gaseous MnCp(CO)2(NCMe), name: (acetonitrile)dicarbonyl(cyclopentadienyl)manganese | ωB97X-D3(BJ) | shortest central atom–ligand distance d(Mn–C) 1.790 Å | maximum centre-to-ligand Mn–C distance 2.164 Å | r(Mn-N) 1.948 Å | angle C-Mn-C 93 ° | C–Mn–Cp(centroid) angle 123 ° | min ∠C-Mn-N 93 °